At the PBEsol+DMFT level, Heusler Co2MnTi (Fm-3m) shows a largest persistent d-electron local moment in the paramagnet of 3.522 μB and a largest instantaneous d-shell moment m_inst of 3.682 μB. According to HSE, FeCd2 (Cmcm) has a mean atomic volume of 18.6 Å^3/atom.